Calculated properties

Task: estimate the HSE06 on r2SCAN geometries result for the O atom (of those within 4 Å) whose 1s level changes most at an O vacancy (charge +2) in amorphous In-Ga-Zn-O (In:Ga:Zn = 1:3:2) (remark: such values missed their lab check; a learned potential made the glass; some sites include a lasting rearrangement of the glass).
Answer: ¹⁷O C_Q magnitude (mean of 33 sites) 4.46 MHz, minimum absolute nuclear quadrupole coupling constant C_Q of oxygen-17 among 33 sites 1.90 MHz, ¹⁷O C_Q magnitude (max of 33 sites) 7.25 MHz and ¹⁷O NQCC (C_Q) magnitude scatter (1σ, N = 33 sites) 1.41 MHz

Q: What does DFT-r2SCAN give for a hydroxyl's O at interstitial H (charge +1) in amorphous In-Zn oxide (In:Zn = 1:2) (remark: such values missed their lab check; a learned potential made the glass; some sites aren't minima in HSE06; some sites include a lasting rearrangement of the glass)?
A: The ¹⁷O C_Q magnitude (mean of 27 sites) is 5.03 MHz, the minimum absolute nuclear quadrupole coupling constant C_Q of oxygen-17 among 27 sites is 2.27 MHz, the ¹⁷O C_Q magnitude (max of 27 sites) is 7.16 MHz, the ¹⁷O NQCC (C_Q) magnitude scatter (1σ, N = 27 sites) is 1.35 MHz, the average of abs(C_Q) for oxygen-17 over the 3 sites where it is bound to 2 In is 5.55 MHz and the average absolute ¹⁷O quadrupole coupling constant C_Q for the 6 sites where O is bonded to 2 In and 1 Zn is 5.06 MHz.